Q: What does hybrid DFT (HSE06) give for CdSn4Te5 (I4/m)?
A: The computed band-gap energy is 0.00 eV.

Q: What does DFT (r2SCAN) give for NaMgSb (F-43m)?
A: The computed band-gap energy is 1.44 eV.

Task: estimate the DFT (r2SCAN) result for RbY2F7 (Cmmm).
Answer: computed band-gap energy 7.47 eV

Q: What does GW (G₀W₀@r2SCAN) give for SnI2 (Pmmn) (start: r²SCAN)?
A: The computed band-gap energy is 2.20 eV.
Experiment gives SnI2 (C2/m) a band gap of 2.4 eV.